First-principles data

Formula, Space group, System, Method, Result
orthorhombic WGeSi, Cmmm, -, r²SCAN, DOS near EF (about ±0.2 eV) 0.121 states/eV per atom; Drude plasma energy ħω_p averaged over directions 2.665 eV; directionally averaged resistivity–mean free path product 50.51 10⁻¹⁶ Ω m²
Ca2NiPt3, R-3m, -, PBEsol, DOS near EF (about ±0.2 eV) 0.779 states/eV per atom; Hill-averaged shear modulus GH 63.46 GPa; Hill Young's modulus EH 165.5 GPa; second-order elastic constant C11 251.3 GPa; second-order elastic constant C12 106.3 GPa; second-order elastic constant C13 83.69 GPa
Ba2CaAu, P4/mmm, on the lattice of Ba2SrAu, BEEF-vdW, DOS near EF (about ±0.2 eV) 1.178 states/eV per atom; mean Fermi velocity ⟨vF⟩ 3.020 10⁵ m/s
Zr2InAl, P4/mmm, -, PBEsol, DOS near EF (about ±0.2 eV) 0.689 states/eV per atom; mean Fermi velocity ⟨vF⟩ 4.016 10⁵ m/s; Hill-averaged shear modulus GH 55.97 GPa; Hill Young's modulus EH 143.0 GPa; second-order elastic constant C11 177.8 GPa; second-order elastic constant C12 70.98 GPa
trigonal La3As2Bi, P-3m1, -, PBEsol+SOC, DOS near EF (about ±0.2 eV) 0.218 states/eV per atom
tetragonal CaZr2Ir2, I4/mmm, -, mBEEF, DOS near EF (about ±0.2 eV) 0.695 states/eV per atom
L12 Ni3Si, -, -, HSE12s, DOS near EF (about ±0.2 eV) 0.368 states/eV per atom; mean Fermi velocity ⟨vF⟩ 2.082 10⁵ m/s
HfZrMo2N4, P2/m, -, AM05, DOS near EF (about ±0.2 eV) 0.302 states/eV per atom